First-principles data

1. zinc germanium arsenide (ZnGeAs2) (space group #115): HSE06 + spin-orbit coupling σa/τ (undoped, 300 K) 0.16 ×10¹⁸ per Ω m s, σa/τ (undoped, 600 K) 1.3 ×10¹⁸ per Ω m s, σa/τ (undoped, 900 K) 3.5 ×10¹⁸ per Ω m s, intrinsic electrical conductivity in the c direction divided by the relaxation time at 300 K 0.12 ×10¹⁸ per Ω m s, intrinsic electrical conductivity in the c direction divided by the relaxation time at 600 K 0.99 ×10¹⁸ per Ω m s, intrinsic electrical conductivity in the c direction divided by the relaxation time at 900 K 2.7 ×10¹⁸ per Ω m s
2. monoclinic nickel diphosphide: HSE06 + spin-orbit coupling σ/τ (undoped, 600 K) 0.00022 ×10¹⁸ per Ω m s, σ/τ (undoped, 900 K) 0.015 ×10¹⁸ per Ω m s
3. Cd5TeS4 (space group #119): HSE06 + spin-orbit coupling σ/τ (undoped, 600 K) 3.3e-05 ×10¹⁸ per Ω m s
4. InGa3N4 (space group #156): HSE06 + spin-orbit coupling σa/τ (undoped, 900 K) 7.1e-05 ×10¹⁸ per Ω m s, intrinsic electrical conductivity in the c direction divided by the relaxation time at 900 K 6.9e-05 ×10¹⁸ per Ω m s